Simulation summary

Compound	Case	Functional	Remark	Result
hydroxylated (1̄11) surface of monoclinic HfO₂ with 2.3 terminal and 2.3 bridging OH groups per nm²	Si atom (bonded to O and 3 C) of intact adsorbed SiMe3(OH), surface coverage 0.76 nm⁻²	r²SCAN ΔSCF on r²SCAN+rVV10 geometries	its lab check passed, but had no case like this	binding energy Eb of the silicon 2p3/2 level with respect to the vacuum level of the surface without adsorbates (calibrated to one measured line) 106.20 eV
amorphous-phase Ga₂O₃	O atom (bonded to 3 Ga; 2.23 Å from the defect) at an O vacancy (charge +2; the missing O was bonded to 3 Ga; nearest metals Ga at 2.2 Å, Ga at 2.5 Å, Ga at 2.5 Å, Ga at 3.0 Å and Ga at 3.6 Å)	HSE06 on r²SCAN geometries	such values missed their lab check; a learned potential made the glass	oxygen-17 quadrupolar coupling C_Q 6.96 MHz
H⁺ release from aqueous [Sn(C₃H₃O₄)(H₂O)₃]⁺ with elimination of H₂O to form dissolved [Sn(C₃H₂O₄)(H₂O)₂]	ligand, in any protonation state: malonate	LC-ωPBE-D3(BJ)/SMD//B3LYP-D4 with no outer waters and a literature proton hydration energy	the same calculation in ωB97M-V/SMD missed its lab check; the method's mean absolute error on like measurements is 4.1 log units	pKa value at 25 °C -1.7
HF/H₃O⁺ cleavage of the Si–H bond of the silicon model cluster Si(SiH₃)₂(OH)–H in water	1 M pre-complexed etchant, +3 explicit H2O, associative route	LC-ωPBE-D3(BJ)/SMD//B3LYP-D4	this method missed its lab check	ΔG of the reactant complex vs. separated reactants (25 °C) 26.6 kJ/mol; free energy of TS1 with respect to the isolated reactants at 25 °C (Si–F formation with 2 H transfers) 40.0 kJ/mol; ΔG(INT) vs. separated reactants (adduct, 25 °C) 18.4 kJ/mol; Gibbs free energy of TS2 (Si–H cleavage and 2 H transfers) relative to the separated reactants at 25 °C 71.1 kJ/mol; product-complex free energy at 25 °C, referenced to the free reactants -60.7 kJ/mol
hexagonal La₂O₃	F substitutional on O adjacent to a Si substitutional on La, charge +1, spin 1/2, on the O site with 6 La at a mean 2.73 Å, about C1 symmetry, nucleus: La with 6 O at 2.33 to 2.83 Å and 1 F at 2.73 Å, with the most spin	PBEsol on HSE06 geometries	this charge is never the stable one; the cell is far too small for this state	spin-up minus spin-down electron count in the atom's Voronoi cell 0.138 electrons
Si	Zn on a lattice site adjacent to the Cr interstitial, charge -1, spin 5/2, about C3v symmetry, nucleus: Si with 4 Si at 2.36 Å, 4.59 Å from the atom with the most spin, mean of 3 alike	r²SCAN on HSE06 geometries	-	spin-up minus spin-down electron count in the atom's Voronoi cell 0.009 electrons
uncovered (100) face of Si₀.₅Ge₀.₅, reconstructed into asymmetric dimers with primitive (2×2) periodicity	C atom (bonded to 2 H, C and S) of intact adsorbed EtSH, surface coverage 0.82 nm⁻²	r²SCAN ΔSCF on r²SCAN+rVV10 geometries	not checked against measurements; one random arrangement of the alloy; less sure, as electrons probably drifted into a level that the hole pulls down	CLS of C 1s relative to C bonded to 2 H, C and S in ethanethiol vapour -0.88 eV; final-state (screening) part of the C 1s shift (relative to C bonded to 2 H, C and S in gaseous EtSH) -2.26 eV
Ge(110), with one H on each top Ge atom	etch step (*Ge)(*GeH)2Ge• + CHF3(g) → (*Ge)(*GeH)2GeF + CHF2(g) (the dangling bond taking F from CHF3), 1.36 nm² cell	r²SCAN+rVV10	-	ZPE correction to the activation energy from the adsorbed state -0.10 eV; ZPE correction to ETS (referenced to the separated reactants) -0.08 eV; zero-point vibrational energy (ZPVE) correction to the pre-reaction adsorption energy 0.02 eV; ZPE(separated products) − ZPE(separated reactants) -0.10 eV